Computed values

r²SCAN + harmonic transition-state theory run on missing O atom near the interface of amorphous Al2O3 with amorphous SiO2, 0.9 Å into the amorphous SiO2 from interface 1, total charge 0, reaction: Si-Si + a free H atom → Si• + H-Si, or a bridge of H (remark: one path at one site in one model; only H's modes are counted; no tunnelling; not checked against measurements) finished: reverse-rate isotope ratio, H over D, at T = 125 °C = 3.9, reverse-rate isotope ratio, H over D, at T = 400 °C = 2.2
r²SCAN + harmonic transition-state theory run on near-interface Si dangling bond (back bonds: 2 Si, 1 O) in HfSiO4 on Si(001), 0.6 Å into the Si from interface 2, the lower (001) face of Si against HfSiO4, total charge 0, reaction: Si• + H2S → Si-SH + H (remark: one path at one site in one model; the bonds that change differ from those named; the released atom ends up bonded, not free; only H's modes are counted; no tunnelling; not checked against measurements) finished: reverse-rate isotope ratio, H over D, at T = 125 °C = 2.3, reverse-rate isotope ratio, H over D, at T = 400 °C = 1.8
r²SCAN + harmonic transition-state theory run on near-interface V_O at Si(001)/SiO2, interface model 3, 5.7 Å into the amorphous SiO2 from interface 1, total charge 0, reaction: Si-Si + NH3 → Si-NH2 + H-Si (remark: one path at one site in one model; an end point may not be fully relaxed; may include a change elsewhere in the stack; more than one step, with one saddle converged; only H's modes are counted, with one too many at the saddle; no tunnelling; not checked against measurements) finished: reverse-rate isotope ratio, H over D, at T = 125 °C = 0.6, reverse-rate isotope ratio, H over D, at T = 400 °C = 0.7
r²SCAN + harmonic transition-state theory run on As_2O≡Ga• centre near the interface of Al2O3 on cation-terminated In0.5Ga0.5As(001), 0.5 Å into the In0.5Ga0.5As from interface 2, the lower cation-terminated (001) face of In0.5Ga0.5As against Al2O3, total charge 0, reaction: Ga-H → bare Ga + H on a nearby anion (remark: one path at one site in one model; the products have a lower arrangement; only H's modes are counted; no tunnelling; not checked against measurements) finished: reverse-rate isotope ratio, H over D, at T = 125 °C = 3.9, reverse-rate isotope ratio, H over D, at T = 400 °C = 2.3
r²SCAN + harmonic transition-state theory run on dangling bond of Si3≡Si• type near the Si(001)/HfO2 interface, 0.6 Å into the Si from interface 1, the upper (001) face of Si against HfO2, total charge +1, reaction: Si-H → bare Si + H in a nearby bond (remark: one path at one site in one model; only H's modes are counted; no tunnelling; the same calculation in HSE06 missed its lab check) finished: reverse-rate isotope ratio, H over D, at T = 125 °C = 1.7, reverse-rate isotope ratio, H over D, at T = 400 °C = 1.5
r²SCAN + harmonic transition-state theory run on Si dangling bond backed by two Si and one Ge near the SiO2/Si0.75Ge0.25(110) interface, with the Si0.75Ge0.25 strained to Si, 0.8 Å into the Si0.75Ge0.25 from interface 2, total charge +1, reaction: Si-H → bare Si + H in a nearby bond (remark: one path at one site in one model; the products have a lower arrangement; only H's modes are counted; no tunnelling; the same calculation in HSE06 missed its lab check) finished: reverse-rate isotope ratio, H over D, at T = 125 °C = 2.0, reverse-rate isotope ratio, H over D, at T = 400 °C = 1.6
r²SCAN + harmonic transition-state theory run on oxygen vacancy near the Al2O3/Si(001) interface, 0.5 Å into the amorphous Al2O3 from interface 2, the lower (001) face of Si against Al2O3, total charge +1, reaction: H in the O vacancy → the vacancy + H on a nearby anion (remark: one path at one site in one model; the products have a lower arrangement; only H's modes are counted; no tunnelling; not checked against measurements) finished: reverse-rate isotope ratio, H over D, at T = 125 °C = 4.4, reverse-rate isotope ratio, H over D, at T = 400 °C = 2.5
r²SCAN + harmonic transition-state theory run on N3≡Ga• dangling bond near the SiO2/GaN polar-face interfaces, 0.7 Å into the GaN from interface 1, the Ga face, (0001), of GaN against SiO2, total charge 0, reaction: Ga• + NH3 → Ga-NH2 + H (remark: one path at one site in one model; the released atom ends up bonded, not free; only one step of a longer route, starting from an intermediate; only H's modes are counted, with one too many at the saddle; no tunnelling; not checked against measurements) finished: reverse-rate isotope ratio, H over D, at T = 125 °C = 1.3, reverse-rate isotope ratio, H over D, at T = 400 °C = 1.1